Computed values

compound & system & method & remark & result \\
\hline
InGaZnO4 with an amorphous structure & In atom (neighbours O at 2.09, 2.09, 2.15, 2.17 and 2.23 Å; nearest metal Ga at 3.20 Å; 2.42 Å from the defect) at interstitial H (charge +1; as a hydroxyl; nearest metals In at 2.4 Å, In at 2.6 Å, Ga at 2.9 Å, In at 3.0 Å and Ga at 3.1 Å) & r2SCAN ΔSCF & not checked against measurements; a learned potential made the glass; without the cell's charged background, about 0.2 eV higher per unit of positive charge & core-level In 3d binding-energy shift (relative to its element's mean in the defect-free film) 0.47 eV \\
densified form of amorphous SiO2 & reaction Si-O + H2O → Si-OH + H-O of one molecule with one Si-O bond, for cleavage of one 1.65 Å bond selected for a low transition-state energy, where the attacked Si has 4 O neighbors and the departing O has 2 Si neighbors, with an Si–O–Si angle of 123° & rev-vdW-DF2 on r2SCAN+rVV10 geometries & the same calculation in r2SCAN+rVV10 missed its lab check on reaction energies; the glass is a bond-switching model & reaction energy (from the free gas and the empty glass, negative if favourable) -0.58 eV \\